Computed values

We ran HSE06 on BaCa3S4 (Cmmm) (P-1 order) and found that its formation energy from the elements is -2.2 eV/atom.
When Sr₃Au₂Fe₂O₅Se₂ (#139) is calculated with LDA (remark: doubtful: it includes the strain energy of another functional's geometry), the formation energy from the elements is -1.8 eV/atom.
When IrPb (#194) is calculated with rev-vdW-DF2 (remark: doubtful: it includes the strain energy of another functional's geometry), the formation energy from the elements is 0.3 eV/atom.
We ran r²SCAN on Mn3Co4Al (Cmmm) (Cmmm order with 42% unlike pairs) and found that its formation energy from the elements is -0.3 eV/atom.
We ran WC on Cu₂MnGeS₄ (#121) (remark: doubtful: it includes the strain energy of another functional's geometry) and found that its formation energy from the elements is -0.4 eV/atom.
We ran GGA-PBEsol on Cs₃Li₃As₂ (#166) and found that its formation energy from the elements is -0.5 eV/atom.
When Zr₂PtS₆ (#164) is calculated with vdW-DF3-opt1, the formation energy from the elements is -1.3 eV/atom.
When Ag₂HgSiSeTe₃ (#8) (Cm order with 50% unlike pairs) is calculated with GGA-PBEsol, the formation energy from the elements is 0.0 eV/atom.
When Mg₂CdGeO₄ (#8) is calculated with LDA (remark: doubtful: it includes the strain energy of another functional's geometry), the formation energy from the elements is -1.7 eV/atom.
When HgHfN₂ (#156) is calculated with r2SCAN+D3(BJ)-ATM, the formation energy from the elements is -0.7 eV/atom.
When ZnPbTe₂ (#123) is calculated with optB88-vdW, the formation energy from the elements is -0.2 eV/atom.
We ran PET-OMat-S (machine-learned potential) on Mn₅PtPdNi₃ (#38) and found that its formation energy from the elements is -0.1 eV/atom.
When SiCP₂ (#31) is calculated with RPA@r2SCAN, the formation energy from the elements is 0.4 eV/atom.
When PtLi₇ (#225) is calculated with optB88-vdW (remark: doubtful: it includes the strain energy of another functional's geometry), the formation energy from the elements is -0.2 eV/atom.
We ran RPA@r2SCAN on Ti₂SiGe₃ (#5) and found that its formation energy from the elements is -0.4 eV/atom.
We ran LDA on InZr4TiN4 (Cm) (remark: doubtful: it includes the strain energy of another functional's geometry) and found that its formation energy from the elements is -1.3 eV/atom.